Ti at the Σ3 (111) symmetric tilt boundary about [11̄0] in bcc W (substituting for W, 5.75 solute atoms per nm²) was studied in PBEsol + Landauer transport (remark: the same calculation in r2SCAN missed its lab check on pure metals' clean boundaries; the solute hardly binds there; the solute's site lies off the boundary plane; the functionals differ widely on the added resistance; may not be converged), where its specific resistance added to the clean boundary's equals 0.14 fΩ m², its specific resistance equals 1.55 fΩ m², its mean electron reflection probability equals 59.1 % and its Landauer conductance per area equals 0.3811 ×10¹⁵ S/m².